Calculated properties

Formula & Symmetry & Functional & Remark & Energy relative to the Cmmm structure [meV/atom] \\
\hline
RuFe & R$\bar{3}$m & DFT-LDA & not the ground state; doubtful: it includes the strain energy of another functional's geometry & -197.7 \\
VSi & Amm2 & PET-OMat-S (machine-learned potential) & - & -35.65 \\